Simulation summary

Calculations on *Al(N(CH3)2)2F → *Al(N(CH3)2)2 + *F on RuAl(110) (Al/Ru termination) with harmonic transition-state theory on optB88-vdW//rev-vdW-DF2 (remark: the same calculation in rev-vdW-DF2 missed its lab check on barriers) yield a log10 k_fwd (s⁻¹) at 200 °C of 1.6, a log10 k_fwd (s⁻¹) at 300 °C of 3.9, a log10 k_fwd (s⁻¹) at 400 °C of 5.5, a log10 of the reverse rate constant in s⁻¹ at 300 °C, per site at unit coverages of 12.5 and a log10 of the reaction probability per gas-surface collision at 300 °C of 0.0.
Calculations on Cl loss from MoO2Cl2* to give MoO2Cl* and Cl* on the Si-terminated (112) facet of tetragonal-phase MoSi2 already carrying 5.6 I adatoms per nm² (1.24 nm² cell) with harmonic transition-state theory on r2SCAN+rVV10//rev-vdW-DF2 (remark: the same calculation in rev-vdW-DF2 missed its lab check on clean surfaces' barriers; the surface itself rearranges; the layer rearranges into a higher form than its reference, and a lower one may exist; the search may have missed a lower arrangement of the layer; only an estimate, as no saddle converged; may be too fast, as any rise to the separated fragments isn't counted; further bonds break past the saddle) yield a log10 k_fwd (s⁻¹) at 200 °C of 7.0, a log10 k_fwd (s⁻¹) at 300 °C of 8.1, a log10 k_fwd (s⁻¹) at 400 °C of 8.8 and a log10 of the reactive sticking probability at 300 °C, assuming no blocking by the layer of 0.0.
Calculations on the reaction Al(CH3)3* → Al(CH3)2* + CH3* on Al/Ni-terminated NiAl(110) precovered with 1.2 dmap per nm² (1.64 nm² cell, dmap: 1-dimethylamino-2-propoxide) with harmonic transition-state theory on r2SCAN+rVV10//rev-vdW-DF2 (remark: the same calculation in rev-vdW-DF2 missed its lab check on clean surfaces' barriers; the layer rearranges into a lower form than its reference; counts from the reactant's rearranged layer; the top may be too high, as its layer is in a higher form than the reactant's; the search may have missed a lower arrangement of the layer; may be too fast, as any rise to the separated fragments isn't counted) yield a log10 k_fwd (s⁻¹) at 200 °C of 10.8, a log10 k_fwd (s⁻¹) at 300 °C of 11.2 and a log10 k_fwd (s⁻¹) at 400 °C of 11.5.
Calculations on Mo(C6H6)2(a) → Mo(C6H6)(a) + C6H6(a) on Mo(321) precovered with 10.8 × 10¹⁴ NH/cm² (1.67 nm² cell) with harmonic transition-state theory on RPBE//rev-vdW-DF2 (remark: an adsorbed state may be short-lived; it may split as it lands; a lower path may have been missed; may be too fast, as any rise to the separated fragments isn't counted; the reactant is unbound in this method, so this means little) yield a log10 k_fwd (s⁻¹) at 200 °C of -11.5, a log10 k_fwd (s⁻¹) at 300 °C of -7.4 and a log10 k_fwd (s⁻¹) at 400 °C of -4.6.
With harmonic transition-state theory on RPBE//rev-vdW-DF2, we obtain for the reaction Ni(dmap)2* → Ni(CH3N(CH3)CH2C(CH3)O)(dmap)* + H* on Ni/Si-terminated NiSi(111) precovered with 3.9 CH3 per nm² (1.54 nm² cell, dmap: 1-dimethylamino-2-propoxide) (remark: a bond is so stretched that an adsorbate may be little more than its pieces; the barrier may be far too high, as the path may not begin at the reactant's lowest pose; the layer rearranges into a higher form than its reference, and a lower one may exist; may be too fast, as any rise to the separated fragments isn't counted) a log10 k_fwd (s⁻¹) at 200 °C of -16.9, a log10 k_fwd (s⁻¹) at 300 °C of -11.4 and a log10 k_fwd (s⁻¹) at 400 °C of -7.4.
Calculations on the reaction Ir(EtCp)(CO)2* → Ir(EtCp)(CO)* + CO* on Ir(111) precovered with 5.6 CO per nm² (1.61 nm² cell) with harmonic transition-state theory on RPBE//rev-vdW-DF2 (remark: may be too fast, as any rise to the separated fragments isn't counted; the reactant is unbound in this method, so this means little) yield a log10 k_fwd (s⁻¹) at 200 °C of 7.7, a log10 k_fwd (s⁻¹) at 300 °C of 8.5 and a log10 k_fwd (s⁻¹) at 400 °C of 9.1.
Calculations on Co(CO)2(NO)* → Co(CO)(NO)* + CO* on Co/Si-terminated CoSi2(110) with harmonic transition-state theory on rev-vdW-DF2 (remark: this method missed its lab check on barriers; the saddle has no imaginary mode on a rigid slab) yield a log10 k_fwd (s⁻¹) at 200 °C of 12.3, a log10 k_fwd (s⁻¹) at 300 °C of 12.3, a log10 k_fwd (s⁻¹) at 400 °C of 12.3 and a log10 of the reverse rate constant in s⁻¹ at 300 °C, per site at unit coverages of 8.0.
Calculations on SiH3N(CH3)2(ads) → SiH2N(CH3)2(ads) + H(ads) on Si-terminated NbSi2(10-12), N(CH3)2-precovered at 3.9 nm⁻² (1.53 nm² cell) with harmonic transition-state theory on r2SCAN+rVV10//rev-vdW-DF2 (remark: the same calculation in rev-vdW-DF2 missed its lab check on clean surfaces' barriers; an adsorbed state may be short-lived; the layer rearranges into a higher form than its reference, and a lower one may exist; getting through the layer probably has a higher barrier; no saddle, as the path falls straight to the products; may be too fast, as any rise to the separated fragments isn't counted) yield a log10 k_fwd (s⁻¹) at 200 °C of 12.2, a log10 k_fwd (s⁻¹) at 300 °C of 11.7 and a log10 k_fwd (s⁻¹) at 400 °C of 11.4.
Calculations on decomposition of adsorbed CH3C to adsorbed CH3 and adsorbed atomic carbon on Al-terminated Ni2Al3(10-11) with harmonic transition-state theory on rev-vdW-DF2 (remark: this method missed its lab check on barriers) yield a log10 k_fwd (s⁻¹) at 200 °C of -4.6, a log10 k_fwd (s⁻¹) at 300 °C of -1.5, a log10 k_fwd (s⁻¹) at 400 °C of 0.7 and a log10 of the reverse rate constant in s⁻¹ at 300 °C, per site at unit coverages of -2.5.
Calculations on the reaction Ru(dmpd)2* + O* → Ru(CH3C(CH)CHC(CH2)CH3)(dmpd)* + OH* on Ru(0001) precovered with 5.0 O per nm² (1.59 nm² cell, dmpd: 2,4-dimethylpentadienyl) with harmonic transition-state theory on RPBE//rev-vdW-DF2 (remark: may be too fast, as any rise to the separated fragments isn't counted) yield a log10 of the forward rate constant in s⁻¹ at 200 °C, per site at unit coverages of 0.8, a log10 of the forward rate constant in s⁻¹ at 300 °C, per site at unit coverages of 3.0 and a log10 of the forward rate constant in s⁻¹ at 400 °C, per site at unit coverages of 4.5.
With harmonic transition-state theory on rev-vdW-DF2, we obtain for the H2O* → OH* + H* step on a η2-CuAl(001) slab with Al/Cu termination, Miller indices referred to axes b < c < a (remark: this method missed its lab check on barriers) a log10 k_fwd (s⁻¹) at 200 °C of 9.9, a log10 k_fwd (s⁻¹) at 300 °C of 10.4, a log10 k_fwd (s⁻¹) at 400 °C of 10.7, a log10 of the reverse rate constant in s⁻¹ at 300 °C, per site at unit coverages of 2.0 and a log10 of the reaction probability per gas-surface collision at 300 °C of 0.0.
With harmonic transition-state theory on r2SCAN+rVV10//rev-vdW-DF2, we obtain for the reaction Cu(iPr-amd)* → Cu(CH3CH(CH2)NC(CH3)NCH(CH3)CH3)* + H* on Al-terminated θ-CuAl2(001) precovered with 16.4 H per nm² (1.83 nm² cell, iPr-amd: N,N'-diisopropylacetamidinate) (remark: the same calculation in rev-vdW-DF2 missed its lab check on clean surfaces' barriers; the surface itself rearranges; the layer rearranges into a higher form than its reference, and a lower one may exist; may include a further rebuilding of the surface; may be too fast, as any rise to the separated fragments isn't counted) a log10 k_fwd (s⁻¹) at 200 °C of -6.4, a log10 k_fwd (s⁻¹) at 300 °C of -3.2 and a log10 k_fwd (s⁻¹) at 400 °C of -0.8.
Calculations on the reaction Rh(Me-amd)(CO)2* → Rh(CO)2* + Me-amd* on Rh(111) precovered with 23.5 B per nm² (1.57 nm² cell, Me-amd: N,N'-dimethylacetamidinate) with harmonic transition-state theory on optB88-vdW//rev-vdW-DF2 (remark: the same calculation in rev-vdW-DF2 missed its lab check on clean surfaces' barriers; the surface itself rearranges; an adsorbed state may be short-lived; the layer has a lower arrangement that the search missed; the search may have missed a lower arrangement of the layer; DFT didn't follow the whole path; may be too fast, as any rise to the separated fragments isn't counted) yield a log10 k_fwd (s⁻¹) at 200 °C of 8.4, a log10 k_fwd (s⁻¹) at 300 °C of 9.4 and a log10 k_fwd (s⁻¹) at 400 °C of 10.1.
Calculations on the decomposition of chemisorbed or physisorbed HfNI3 to surface-bound HfNI2 and I on Hf/N-terminated HfN(100) with harmonic transition-state theory on r2SCAN+rVV10//rev-vdW-DF2 (remark: the same calculation in rev-vdW-DF2 missed its lab check on barriers; the saddle has no imaginary mode on a rigid slab) yield a log10 k_fwd (s⁻¹) at 200 °C of 8.6, a log10 k_fwd (s⁻¹) at 300 °C of 9.3, a log10 k_fwd (s⁻¹) at 400 °C of 9.7 and a log10 of the reverse rate constant in s⁻¹ at 300 °C, per site at unit coverages of 10.7.
Calculations on RhCl3(ads) → RhCl2(ads) + Cl(ads) over Cl-precovered (5.9 per nm²) Al/Rh-terminated RhAl(110) (1.01 nm² cell) with harmonic transition-state theory on r2SCAN+rVV10//rev-vdW-DF2 (remark: the same calculation in rev-vdW-DF2 missed its lab check on clean surfaces' barriers; an adsorbed state may be short-lived; the saddle has no imaginary mode on a rigid slab; may be too fast, as any rise to the separated fragments isn't counted) yield a log10 k_fwd (s⁻¹) at 200 °C of 11.6, a log10 k_fwd (s⁻¹) at 300 °C of 11.8 and a log10 k_fwd (s⁻¹) at 400 °C of 11.9.
With harmonic transition-state theory on optB88-vdW//rev-vdW-DF2, we obtain for the decomposition of *CH2CH to *CH2 and *CH over ScSi(010) terminated by both Sc and Si (lattice constants c < a < b) (remark: the same calculation in rev-vdW-DF2 missed its lab check on barriers) a log10 k_fwd (s⁻¹) at 200 °C of -4.0, a log10 k_fwd (s⁻¹) at 300 °C of -1.0, a log10 k_fwd (s⁻¹) at 400 °C of 1.0 and a log10 of the reverse rate constant in s⁻¹ at 300 °C, per site at unit coverages of 2.8.
With harmonic transition-state theory on r2SCAN+rVV10//rev-vdW-DF2, we obtain for the reaction Ti(N(CH3)2)2Cl2* → Ti(N(CH3)2)Cl2* + N(CH3)2* on Si-terminated C54-TiSi2(111) precovered with 7.3 CH3 per nm² (1.36 nm² cell) (remark: the same calculation in rev-vdW-DF2 missed its lab check on clean surfaces' barriers; the surface itself rearranges; the layer rearranges into a lower form than its reference; an adsorbed state may be short-lived; the layer has a lower arrangement that the search missed; counts from the reactant's rearranged layer; the top may be too high, as its layer is in a higher form than the reactant's; may include a further rebuilding of the surface; a lower path, on which other bonds change too, may exist; may be too fast, as any rise to the separated fragments isn't counted) a log10 k_fwd (s⁻¹) at 200 °C of -26.4, a log10 k_fwd (s⁻¹) at 300 °C of -20.2 and a log10 k_fwd (s⁻¹) at 400 °C of -15.8.
Calculations on the splitting of Ta(CH3O)4* into Ta(CH3O)3* and CH3O* on the aluminum-terminated (110) face of Al3Ta already carrying 10.8 adsorbed oxygen atoms per square nanometer (1.4 nm² cell) with harmonic transition-state theory on r2SCAN+rVV10//rev-vdW-DF2 (remark: the same calculation in rev-vdW-DF2 missed its lab check on clean surfaces' barriers; the surface itself rearranges; the layer rearranges into a lower form than its reference; the layer has a lower arrangement that the search missed; the barrier may be too high, as the path starts above the reactants' lowest state; the saddle has no imaginary mode on a rigid slab; counts from the reactant's rearranged layer; the barrier may be too low, as DFT didn't follow the whole path) yield a log10 k_fwd (s⁻¹) at 200 °C of -3.5, a log10 k_fwd (s⁻¹) at 300 °C of -0.5 and a log10 k_fwd (s⁻¹) at 400 °C of 1.6.
With harmonic transition-state theory on r2SCAN+rVV10//rev-vdW-DF2, we obtain for the reaction SiH4* → SiH3* + H* on Ru/Si-terminated CsCl-type RuSi(110) precovered with 14.4 Si per nm² (0.97 nm² cell) (remark: the same calculation in rev-vdW-DF2 missed its lab check on clean surfaces' barriers; the surface itself rearranges) a log10 k_fwd (s⁻¹) at 200 °C of 2.2, a log10 k_fwd (s⁻¹) at 300 °C of 3.7, a log10 k_fwd (s⁻¹) at 400 °C of 4.8, a log10 of the reverse rate constant in s⁻¹ at 300 °C, per site at unit coverages of 1.2 and a log10 of the reaction probability per gas-surface collision at 300 °C of -8.4.
With harmonic transition-state theory on r2SCAN+rVV10//rev-vdW-DF2, we obtain for the reaction Pt(CH3)2(CO)2* → Pt(CH2)(CH3)(CO)2* + H* on Si-terminated PtSi(011) (axes b < a < c) precovered with 15.8 Si per nm² (1.58 nm² cell) (remark: the same calculation in rev-vdW-DF2 missed its lab check on clean surfaces' barriers; the surface itself rearranges; the search may have missed a lower arrangement of the layer; a lower path, on which other bonds change too, may exist; may be too fast, as any rise to the separated fragments isn't counted) a log10 k_fwd (s⁻¹) at 200 °C of -1.0, a log10 k_fwd (s⁻¹) at 300 °C of 1.3, a log10 k_fwd (s⁻¹) at 400 °C of 3.0 and a log10 of the reaction probability per gas-surface collision at 300 °C of -6.4.
With harmonic transition-state theory on optB88-vdW//rev-vdW-DF2, we obtain for the reaction Pt(CH3)2(cod)* + O* → Pt(CH2)(CH3)(cod)* + OH* on Pt(111) (cod: 1,5-cyclooctadiene) (remark: the same calculation in rev-vdW-DF2 missed its lab check on barriers; a lower path, on which other bonds change too, may exist; a much lower path may exist) a log10 of the forward rate constant in s⁻¹ at 200 °C, per site at unit coverages of -3.2, a log10 of the forward rate constant in s⁻¹ at 300 °C, per site at unit coverages of -0.4 and a log10 of the forward rate constant in s⁻¹ at 400 °C, per site at unit coverages of 1.6.
Calculations on the elementary step SiClI* → SiI* + Cl* on the Si-terminated (210) surface of HfSi (cell with b < c < a) with harmonic transition-state theory on optB88-vdW//rev-vdW-DF2 (remark: the same calculation in rev-vdW-DF2 missed its lab check on barriers) yield a log10 k_fwd (s⁻¹) at 200 °C of 11.9, a log10 k_fwd (s⁻¹) at 300 °C of 12.0, a log10 k_fwd (s⁻¹) at 400 °C of 12.2 and a log10 of the reverse rate constant in s⁻¹ at 300 °C, per site at unit coverages of 9.3.